DFT results

| Crystal | Case | Theory | Remark | Result |
|---|---|---|---|---|
| amorphous phase of In-Ga-Zn-O with 2:1:1 cation stoichiometry | In atom (bonded to 6 O; 3.84 Å from the defect) at an O vacancy holding one H (charge -1; as H on metal; the missing O was bonded to 1 In, 1 Ga and 1 Zn; nearest metals Zn at 1.9 Å, In at 2.2 Å, Ga at 2.4 Å, Ga at 3.0 Å and Ga at 3.4 Å) | LAK on r²SCAN geometries | such values missed their lab check, which had only other elements; a learned potential made the glass; metals trap two of the electrons, and in HSE06 such forms are almost never as stable as charge +1; includes a lasting rearrangement of the glass | quadrupole coupling C_Q of ¹¹⁵In -252 MHz |
| amorphous phase of In-Ga-Zn-O with 5:1:3 cation stoichiometry | In atom (bonded to 5 O; 3.90 Å from the defect) at interstitial H (charge -1; as a hydroxyl; nearest metals Zn at 2.6 Å, In at 2.6 Å, Zn at 3.0 Å, In at 3.0 Å and In at 3.2 Å) | HSE06 on r²SCAN geometries | such values missed their lab check, which had only other elements; a learned potential made the glass; it may ionize in a larger cell; metals trap two of the electrons, and in HSE06 such forms are almost never as stable as charge +1; includes a lasting rearrangement of the glass | quadrupole coupling C_Q of ¹¹⁵In 264 MHz |
| a-InGaZnO₄ obtained at a quenching rate of 270 K ps⁻¹ | In atom (bonded to 6 O at 2.10 to 2.57 Å), defect-free, quenched sample 6 | HSE06 on r²SCAN geometries | such values missed their lab check, which had only other elements; a learned potential made the glass | quadrupole coupling C_Q of ¹¹⁵In 163 MHz |
| a-In-Zn-O (cation ratio In:Zn = 1:3) | In atom (bonded to 6 O; 3.74 Å from the defect) at interstitial H (charge +1; as a hydroxyl; nearest metals Zn at 2.5 Å, Zn at 2.5 Å, Zn at 2.5 Å, Zn at 2.6 Å and Zn at 2.7 Å) | HSE06 on r²SCAN geometries | such values missed their lab check, which had only other elements; a learned potential made the glass | quadrupole coupling C_Q of ¹¹⁵In -216 MHz |
| amorphous phase of In-Ga-Zn-O with 10:1:1 cation stoichiometry | In atom (with a share of the trapped electrons; neighbours O at 2.09, 2.10 and 2.17 Å; nearest metal In at 3.01 Å; 1.44 Å from the defect) at an O vacancy (charge 0; the missing O was bonded to 3 In; nearest metals In at 1.4 Å, In at 2.1 Å, In at 2.2 Å, In at 3.2 Å and In at 3.6 Å) | DFT (r2SCAN) | such values missed their lab check, which had only other elements; a learned potential made the glass | quadrupole coupling C_Q of ¹¹⁵In -212 MHz; field-gradient asymmetry η 0.20 |
| amorphous In-Ga-Zn oxide (In:Ga:Zn = 2:2:1) | In atom (with a share of the trapped electrons; neighbours O at 2.10, 2.12, 2.32 and 2.40 Å; nearest metal In at 2.77 Å; 2.47 Å from the defect) at interstitial H (charge -1; as a hydroxyl; nearest metals In at 2.5 Å, In at 2.7 Å, Ga at 2.8 Å, In at 2.8 Å and In at 2.9 Å) | HSE06 on r²SCAN geometries | such values missed their lab check, which had only other elements; a learned potential made the glass; metals trap two of the electrons, and in HSE06 such forms are almost never as stable as charge +1; the sign means little, as η is near 1 | quadrupole coupling C_Q of ¹¹⁵In -247 MHz; field-gradient asymmetry η 0.99 |
| a-In-Ga-O (cation ratio In:Ga = 1:1) | In atom (bonded to 5 O; 3.05 Å from the defect) at an O vacancy (charge 0; the missing O was bonded to 3 Ga; nearest metals Ga at 1.5 Å, Ga at 1.7 Å, Ga at 2.5 Å, In at 3.0 Å and Ga at 3.3 Å) | HSE06 on r²SCAN geometries | such values missed their lab check, which had only other elements; a learned potential made the glass | quadrupole coupling C_Q of ¹¹⁵In 280 MHz |
| amorphous phase of In-Ga-Zn-O with 1:1:4 cation stoichiometry | In atom (bonded to 6 O; 2.58 Å from the defect) at interstitial H (charge +1; as a hydroxyl; nearest metals Zn at 2.5 Å, Zn at 2.5 Å, In at 2.6 Å, Zn at 2.7 Å and In at 2.7 Å) | DFT (r2SCAN) | such values missed their lab check, which had only other elements; a learned potential made the glass; includes a lasting rearrangement of the glass | quadrupole coupling C_Q of ¹¹⁵In 243 MHz; field-gradient asymmetry η 0.20 |
| amorphous In₂O₃ | In atom (bonded to 5 O; 3.58 Å from the defect) at an O vacancy holding one H (charge +1; as H on metal; the missing O was bonded to 3 In; nearest metals In at 2.0 Å, In at 2.2 Å, In at 2.5 Å, In at 3.2 Å and In at 3.7 Å) | HSE06 on r²SCAN geometries | such values missed their lab check, which had only other elements; a learned potential made the glass | quadrupole coupling C_Q of ¹¹⁵In -242 MHz |
| amorphous In-Ga oxide (In:Ga = 3:1) | In atom (bonded to 5 O; 3.72 Å from the defect) at an O vacancy holding one H (charge +1; as H on metal; the missing O was bonded to 4 In; nearest metals In at 2.1 Å, In at 2.2 Å, In at 2.3 Å, In at 3.0 Å and Ga at 3.3 Å) | DFT (r2SCAN) | such values missed their lab check, which had only other elements; a learned potential made the glass | quadrupole coupling C_Q of ¹¹⁵In -227 MHz; field-gradient asymmetry η 0.67 |
| amorphous phase of In-Ga-Zn-O with 4:2:3 cation stoichiometry | In atom (bonded to 6 O; 3.20 Å from the defect) at interstitial H (charge -1; as a hydroxyl; nearest metals Zn at 2.3 Å, Zn at 2.3 Å, Zn at 2.5 Å, In at 2.7 Å and In at 3.1 Å) | DFT (r2SCAN) | such values missed their lab check, which had only other elements; a learned potential made the glass; it may ionize in a larger cell; metals trap two of the electrons, and in HSE06 such forms are almost never as stable as charge +1 | quadrupole coupling C_Q of ¹¹⁵In 133 MHz; field-gradient asymmetry η 0.35 |
| amorphous In-Ga-Zn oxide (In:Ga:Zn = 5:1:6) | In atom (bonded to 4 O; 3.94 Å from the defect) at an O vacancy holding two H (charge +2; as one H on metal and a hydroxyl; the missing O was bonded to 2 In and 1 Ga; nearest metals Ga at 1.7 Å, In at 2.1 Å, Zn at 3.2 Å, In at 3.3 Å and Zn at 3.4 Å) | LAK on r²SCAN geometries | such values missed their lab check, which had only other elements; a learned potential made the glass | quadrupole coupling C_Q of ¹¹⁵In 174 MHz |
| amorphous phase of In-Ga-Zn-O with 2:1:2 cation stoichiometry | In atom (bonded to 5 O; 2.99 Å from the defect) at interstitial H (charge -1; as H on metal; nearest metals Ga at 1.7 Å, In at 1.9 Å, In at 3.0 Å, Ga at 3.0 Å and In at 3.2 Å) | LAK on r²SCAN geometries | such values missed their lab check, which had only other elements; a learned potential made the glass; usually not the lowest form at this charge | quadrupole coupling C_Q of ¹¹⁵In 162 MHz |
| amorphous In-Zn oxide (In:Zn = 1:1) | In atom (bonded to 5 O; to 4 O without the defect; 2.63 Å from the defect) at interstitial H (charge -1; as a hydroxyl; nearest metals In at 2.6 Å, In at 2.7 Å, In at 2.7 Å, Zn at 2.9 Å and Zn at 3.1 Å) | HSE06 on r²SCAN geometries | such values missed their lab check, which had only other elements; a learned potential made the glass; metals trap two of the electrons, and in HSE06 such forms are almost never as stable as charge +1; includes a lasting rearrangement of the glass | quadrupole coupling C_Q of ¹¹⁵In -306 MHz |
| amorphous In-Ga oxide (In:Ga = 2:1) | In atom (bonded to 5 O; 2.80 Å from the defect) at interstitial H (charge -1; as a hydroxyl; nearest metals Ga at 2.4 Å, In at 2.7 Å, In at 2.8 Å, In at 2.8 Å and In at 3.2 Å) | HSE06 on r²SCAN geometries | such values missed their lab check, which had only other elements; a learned potential made the glass; it may ionize in a larger cell; metals trap two of the electrons, and in HSE06 such forms are almost never as stable as charge +1 | quadrupole coupling C_Q of ¹¹⁵In -132 MHz |
| amorphous phase of In-Ga-Zn-O with 3:1:1 cation stoichiometry | In atom (bonded to 5 O; 3.41 Å from the defect) at interstitial H (charge +1; as a hydroxyl; nearest metals In at 2.4 Å, In at 2.8 Å, Zn at 2.8 Å, In at 2.8 Å and In at 2.9 Å) | HSE06 on r²SCAN geometries | such values missed their lab check, which had only other elements; a learned potential made the glass | quadrupole coupling C_Q of ¹¹⁵In -87 MHz |
| amorphous phase of In-Ga-Zn-O with 4:1:1 cation stoichiometry | In atom (bonded to 5 O at 2.06 to 2.21 Å), defect-free, quenched sample 4 | DFT (r2SCAN) | such values missed their lab check, which had only other elements; a learned potential made the glass | quadrupole coupling C_Q of ¹¹⁵In 54 MHz; field-gradient asymmetry η 0.47 |
| amorphous In-Ga-Zn oxide (In:Ga:Zn = 3:2:1) | In atom (bonded to 5 O at 2.03 to 2.36 Å), defect-free, quenched sample 1 | LAK on r²SCAN geometries | such values missed their lab check, which had only other elements; a learned potential made the glass | quadrupole coupling C_Q of ¹¹⁵In -380 MHz |
| amorphous In-Zn oxide (In:Zn = 1:5) | In atom (bonded to 4 O and 1 H; to 5 O without the defect; 1.98 Å from the defect) at an O vacancy holding one H (charge +1; as H on metal; the missing O was bonded to 1 In and 4 Zn; nearest metals Zn at 1.8 Å, Zn at 2.2 Å, In at 2.2 Å, Zn at 2.6 Å and Zn at 2.7 Å) | LAK on r²SCAN geometries | such values missed their lab check, which had only other elements; a learned potential made the glass | quadrupole coupling C_Q of ¹¹⁵In 207 MHz |
| amorphous In-Ga-Zn oxide (In:Ga:Zn = 3:1:2) | In atom (with a share of the trapped electrons; neighbours O at 2.13, 2.14 and 2.26 Å; nearest metal Zn at 2.57 Å; 2.4 Å from the defect) at interstitial H (charge -1; as a hydroxyl; nearest metals In at 2.4 Å, In at 2.5 Å, Ga at 2.6 Å, Zn at 2.7 Å and Zn at 2.8 Å) | LAK on r²SCAN geometries | such values missed their lab check, which had only other elements; a learned potential made the glass; metals trap two of the electrons, and in HSE06 such forms are almost never as stable as charge +1 | quadrupole coupling C_Q of ¹¹⁵In -419 MHz; field-gradient asymmetry η 0.52 |
| a-In-Zn-O (cation ratio In:Zn = 1:2) | In atom (bonded to 5 O at 2.08 to 2.24 Å), defect-free, quenched sample 2 | LAK on r²SCAN geometries | such values missed their lab check, which had only other elements; a learned potential made the glass | quadrupole coupling C_Q of ¹¹⁵In 185 MHz |
| amorphous phase of In-Ga-Zn-O with 1:3:2 cation stoichiometry | In atom (bonded to 5 O; 2.66 Å from the defect) at interstitial H (charge +1; as a hydroxyl; nearest metals Zn at 2.4 Å, Zn at 2.5 Å, Ga at 2.6 Å, Zn at 2.7 Å and In at 2.7 Å) | LAK on r²SCAN geometries | such values missed their lab check, which had only other elements; a learned potential made the glass | quadrupole coupling C_Q of ¹¹⁵In -269 MHz |
| amorphous In-Ga-Zn oxide (In:Ga:Zn = 1:3:6) | In atom (bonded to 6 O; to 5 O without the defect; 3.90 Å from the defect) at an O vacancy holding one H (charge +1; as H on metal; the missing O was bonded to 1 Ga and 3 Zn; nearest metals Zn at 1.7 Å, Zn at 1.9 Å, Zn at 2.2 Å, Ga at 2.9 Å and Zn at 2.9 Å) | HSE06 on r²SCAN geometries | such values missed their lab check, which had only other elements; a learned potential made the glass | quadrupole coupling C_Q of ¹¹⁵In 216 MHz |